According to r2SCAN+rVV10, Sr₂CaLaSe₄ (P2/m) has a nearest neighbours (Ca–Se) of 3.00 Å, a nearest neighbours (La–Se) of 3.03 Å and a nearest neighbours (Sr–Se) of 3.07 Å. According to r2SCAN+rVV10, NiVSe₄ (P2/m) has a mean Bader basin volume (Ni) of 10.2 Å³, a mean Bader basin volume (V) of 9.7 Å³ and a mean Bader basin volume (Se) of 25.5 Å³. According to r2SCAN+rVV10, C₁₃H₁₄AgBF₄N₂S₂ (P-1) has a volume of 10.1 Å³ per atom. At the r2SCAN+rVV10 shifted to the HSE06 gap level, BaZnOTe (Cmcm) shows a refractive index at 589 nm (along a) of 2.72, a refractive index at 589 nm (along b) of 2.54 and a refractive index at 589 nm (along c) of 2.43. At the r2SCAN+U level, KY₂MnO₅ (Immm) shows an energy of formation of -3.04 eV per atom. At the DFT-r2SCAN level, the 121Sb Mössbauer spectrum of PtSiSb (Pbca) shows an isomer shift against InSb (Sb) of -0.22 mm/s, a quadrupole coupling (Sb) of 5.19 mm/s, a field gradient Vzz (Sb) of -11.8 ×10²¹ V/m² and a field gradient's asymmetry (Sb) of 0.47. At the DFT-r2SCAN level, Cu₁₂Ga₃Ge (P4/mmm) shows a unscreened plasma energy of free electrons of 7.88 eV, a least unscreened plasma energy over polarisations of 7.47 eV, a lowest plasmon of 16.54 eV, a plasmonic quality −ε1/ε2 at 633 nm of 1.4, a sunlight absorbed by an opaque piece of 21 % and a daylight through a 10 nm film of 34 %. At the DFT-r2SCAN level, Y2ScP3 (P-3m1) shows an interband ε2 (0.5 eV) of 0.96, an interband ε2 (0.75 eV) of 0.37, an interband ε2 (1 eV) of 6.4, an interband ε2 (1.25 eV) of 12, an interband ε2 (1.5 eV) of 14 and an interband ε2 (2 eV) of 11. According to DFT-r2SCAN, Cr₂IrPt (Pmm2) has a nearest neighbours (Cr–Ir) of 2.67 Å and a nearest neighbours (Cr–Pt) of 2.67 Å. According to DFT-r2SCAN, TbMgCo₄ (F-43m) has an energy of formation of -0.08 eV per atom. At the DFT-r2SCAN level, ZrFe4Ir (F-43m) shows a magnetisation of 1.51 T and a spin polarisation at Fermi level of -41 %. At the r2SCAN+rVV10 shifted to the HSE06 gap level, Pb₂US₄Br (C2/m) shows a calculated onset above band gap of 0.51 eV, an onset of direct absorption at 10 per μm of 2.79 eV, a direct absorption at 589 nm of 0.40 per μm and an efficiency of an ideal solar cell 0.5 μm thick by direct absorption of 15.4 %. According to DFT-r2SCAN, Mg₂RhIrO₆ (R3) has a shear modulus of 86.4 GPa, a Young's modulus of 227 GPa, a Poisson ratio of 0.32, a density of 7.06 g/cm³, a hydrostatic bulk modulus of 206 GPa and a universal anisotropy index of 0.19. At the DFT-r2SCAN level, AgSc(SeO₄)₂ (R-3) shows a hole mass (in the ab plane) of 2.8 m_e. According to r2SCAN+rVV10, CsTl₃Cl₆ (P2₁/c) has a mean Bader basin volume (Cs) of 38.5 Å³, a mean Bader basin volume (Tl) of 27.3 Å³ and a mean Bader basin volume (Cl) of 32.3 Å³. At the DFT-r2SCAN level, Fe₅RhIr₂ (I4/mmm) shows an interband ε2 (3 eV) of 20 and an interband ε2 (5 eV) of 8.1. According to r2SCAN+rVV10, Ba2La4Sb3N2 (I4/mmm) has a reflectance (450 nm) of 38 %, a reflectance (550 nm) of 31 %, a reflectance (633 nm) of 30 % and a reflectance (650 nm) of 30 %. At the DFT-r2SCAN level, Rh3Pt (Pm-3m) shows a permittivity at 633 nm (ε1) of -32 and a permittivity at 633 nm (ε2) of 30. At the r2SCAN shifted to the HSE06 gap level, NaLi2InCl6 (R3) shows a refractive index at 589 nm (across c) of 1.76 and a refractive index at 589 nm (along c) of 1.75. At the r2SCAN+rVV10 level, Cs₂BeBr₄ (P2₁/m) shows an energy above hull of 16 meV/atom, a cohesive energy of 3.36 eV/atom and a density of 3.98 g/cm³. According to DFT-r2SCAN, LaNi3Ga2 (P6/mmm) (remark: metallic, and in good metals electrons carry most of the heat) has a bulk over shear modulus of 2.59, a longitudinal sound speed of 4.83 km/s, a transverse sound speed of 2.44 km/s, a mean sound speed of 2.74 km/s, a Debye temperature of 326 K and a minimum lattice thermal conductivity of 0.87 W/(m K). At the r2SCAN+rVV10 level, C₅H₈FNO₂ (P2₁2₁2₁) shows an elastic constant (C44) of 11.5 GPa, an elastic constant (C55) of 22.0 GPa and an elastic constant (C66) of 10.5 GPa. According to DFT-r2SCAN, anticotunnite Mg₂Ge has a permittivity at 633 nm (ε1) of 23 and a permittivity at 633 nm (ε2) of 30. At the DFT-r2SCAN level, Pd₄S (P-42₁c) shows an interband ε2 (0.5 eV) of 73, an interband ε2 (0.75 eV) of 47, an interband ε2 (1 eV) of 39, an interband ε2 (1.25 eV) of 28, an interband ε2 (1.5 eV) of 21 and an interband ε2 (2 eV) of 15. According to DFT-r2SCAN, ZrIrGa₅ (P4/mmm) has a calculated band gap of 0.00 eV. At the DFT-r2SCAN level, Sc₄MnZn₃ (P4/mmm) shows a mean interband ε2 from 800 to 2500 nm of 21. According to r2SCAN shifted to the HSE06 gap, Sr2AgWO6 (C2/m) has a refractive index at 589 nm (along c) of 3.31, a refractive index at 589 nm (along b) of 4.01 and a refractive index at 589 nm (perpendicular to the bc plane) of 2.17. According to r2SCAN+rVV10 shifted to the HSE06 gap, Rb2Y2ZrS6 (C2/m) has a refractive index at long wavelengths of 2.22, an electronic permittivity of 4.91, a refractive index at 589 nm of 2.35, a birefringence at long wavelengths of 0.152, a birefringence at 589 nm of 0.205 and a Abbe number of 11. According to DFT-r2SCAN, SrPtO₃ (P6₃mc) has a volume of 14.5 Å³ per atom. According to r2SCAN+rVV10, ordered CdGeAs₁.₅P₀.₅ (C2) has a mean Bader basin volume (Cd) of 22.4 Å³, a mean Bader basin volume (Ge) of 18.7 Å³, a mean Bader basin volume (As) of 28.4 Å³ and a mean Bader basin volume (P) of 26.2 Å³. At the r2SCAN+rVV10 level, La4BiAs2Se (P2/m) shows a states at the Fermi level of 0.30 per eV per atom. According to DFT-r2SCAN, YScGa₂ (Amm2) has a states at the Fermi level per eV per atom of its element (Y 4d) of 0.80, a states at the Fermi level per eV per atom of its element (Sc 3d) of 1.01, a states at the Fermi level per eV per atom of its element (Ga 4s) of 0.009 and a states at the Fermi level per eV per atom of its element (Ga 4p) of 0.26.